Simulation summary

1. the aqueous equilibrium [Bi(C3H4N2)(H2O)7]³⁺ ⇌ [Bi(C3H4N2)(OH)(H2O)5]²⁺ + H2O + H⁺, ligand, in any protonation state: imidazole: PBE0-D3(BJ)/SMD//B3LYP-D4 with 12 explicit outer waters (remark: the same calculation in ωB97M-V/SMD missed its lab check; the method's mean absolute error on like measurements is 2.2 log units) pKa (25 °C) -0.9
2. amorphous multicomponent oxide with In, Ga and Zn cations in a mole ratio of 2:1:2, Zn atom (neighbours O at 1.94, 1.95 and 2.08 Å; H at 1.70 Å; nearest metal Zn at 2.75 Å; 1.7 Å from the defect) at interstitial H (charge -1; as H on metal; nearest metals Zn at 1.7 Å, In at 1.8 Å, In at 2.4 Å, In at 3.1 Å and Zn at 3.6 Å): LAK on r²SCAN geometries (remark: such values missed their lab check; a learned potential made the glass; usually not the lowest form at this charge) ⁶⁷Zn NMR quadrupolar coupling parameter C_Q -21.9 MHz, electric field gradient asymmetry parameter 0.64
3. orthorhombic N2OSi2 [No. 36], Si vacancy defect, charge -3, spin 1/2, about C1 symmetry, nucleus: O with 2 Si at 1.61 to 1.67 Å, 2.73 Å from the atom with the most spin: PBEsol on HSE06 geometries isotropic part of the ¹⁷O hyperfine tensor -3.58 MHz, anisotropic ¹⁷O hyperfine coupling constant b (A∥ = a + 2b) -1.70 MHz, CQ(¹⁷O) -4.23 MHz, Voronoi spin population of the atom 0.009 electrons
4. amorphous multicomponent oxide with In, Ga and Zn cations in a mole ratio of 3:1:2, O atom (bonded to 3 In and 1 Zn; 3.53 Å from the defect) at interstitial H (charge -1; as a hydroxyl; nearest metals In at 2.6 Å, In at 2.6 Å, Ga at 2.7 Å, Zn at 2.8 Å and In at 3.1 Å): DFT (r2SCAN) (remark: not checked against measurements; a learned potential made the glass; it may ionize in a larger cell; metals trap two of the electrons, and in HSE06 such forms are almost never as stable as charge +1; without the cell's charged background, about 0.2 eV higher per unit of positive charge; with the core hole its sign may differ) O 1s BE shift (initial state only) vs. mean O BE of the defect-free film -0.46 eV, initial-state chemical shift of the O 1s XPS binding energy from the same atom's defect-free value -0.15 eV
5. Ga dissolved interstitially in a-SiCN:H with 21% H, charge +2 e, most stable site in each amorphous cell, cell-averaged: DFT (r2SCAN) (remark: this method missed its lab check; the glass is a bond-switching model; the guest binds to a flaw of the glass in some cells) first-neighbour distance of the Ga atom 1.71 Å
6. Ba3Al2Ge2 [Immm], r2SCAN structure, axes a < b < c: r²SCAN + spin-orbit coupling + Boltzmann transport with a constant mean free path (remark: the same calculation in r2SCAN missed its lab check; a component's sign depends on the scattering that is assumed; so anisotropic that a polycrystal's value can lie far from the mean) ordinary low-field Hall coefficient RH for B ∥ a at 295 K (negative for electrons) 28.7 ×10⁻¹⁰ m³/C, ordinary RH (B ∥ b, B → 0, 295 K) -17.5 ×10⁻¹⁰ m³/C, ordinary weak-field Hall coefficient at 295 K with the field along the c axis (negative for electron-like carriers) -1.13 ×10⁻¹⁰ m³/C, direction-averaged ordinary low-field Hall coefficient RH at 295 K (negative for electrons) 3.37 ×10⁻¹⁰ m³/C
7. pair of neutral Cr and Zn atoms in vacuum, lowest state identified, negative values mean the zinc end is negative: scalar-relativistic r²SCAN dipole at 0.6 Å internuclear separation -2.56 D, dipole at 0.7 Å internuclear separation -3.35 D, dipole at 0.8 Å internuclear separation -3.97 D, dipole at 0.9 Å internuclear separation -4.40 D, dipole at 1 Å internuclear separation -4.34 D, dipole at 1.1 Å internuclear separation -4.49 D
8. the reaction CH3OH* → CH3* + OH* on Ru/Si-terminated CsCl-type RuSi(110): optB88-vdW//rev-vdW-DF2 (remark: not checked against measurements) ΔE_rxn (species adsorbed separately) -0.51 eV
9. bare, unpassivated (110) NiAl, O atom (in C2H3O; bonded to C, and to Al of the surface; accepting an H bond from O) of reacted acetic acid (split into C2H3O (on Al and Ni) and OH (on Al and Ni)), θ = 1.08 nm⁻²: RPBE ΔSCF on r²SCAN+rVV10 geometries (remark: not checked against measurements; other products may be lower) O 1s core-electron binding energy shift (ΔCEBE) relative to O bound to C in an isolated AcOH molecule once the adsorbate-free substrate's work function is added -2.10 eV
10. baddeleyite (O2Zr), substitutional Sr impurity at the Zr site, charge-state-specific ground-state geometry: DFT (r2SCAN) (remark: not checked against measurements) lowest eigenvalue of the elastic dipole tensor in charge state -2, with the Fermi level at the VBM (positive for lattice expansion) 10.3 eV, middle of the three eigenvalues of the elastic dipole P, charge state q = -2, Fermi level pinned at the VBM, P > 0 for expansion 17.2 eV, largest principal elastic dipole component, q = -2, Fermi level referenced to and set at the VBM (positive sign for lattice dilation) 24.5 eV
11. OZn, pair made of a substitutional N impurity at the O site and a Zn vacancy defect, charge +1, spin 1, about C1 symmetry, nucleus: Zn with 3 O at 1.93 to 1.96 Å and 1 N at 2.19 Å, 2.19 Å from the atom with the most spin: r²SCAN on HSE06 geometries (remark: the isotropic part lacks core polarization) ⁶⁷Zn Fermi contact parameter a 18.0 MHz, ⁶⁷Zn anisotropic hyperfine constant b (A∥ = a + 2b) 2.63 MHz
12. HI* + O* -> OH* + I* step on the W(110) slab: r²SCAN+rVV10//rev-vdW-DF2 (remark: the same calculation in rev-vdW-DF2 missed its lab check) barrier height from the separately adsorbed reactants 0.20 eV